Calculated properties

Compound & Symmetry & Functional & Electronic DOS in a window of about ±0.2 eV centered on the Fermi energy [states/eV per atom] & Mean Fermi speed [10⁵ m/s] \\
\hline
orthorhombic MoPtNi & Imm2 & RPBE & 0.669 & 4.218 \\